{"compound": "(11-20)-oriented Ti4C3N surface", "space_group": "R-3m, rhombohedral", "system": "7.6 Å film", "method": "r²SCAN", "work function φ [eV]": 3.86}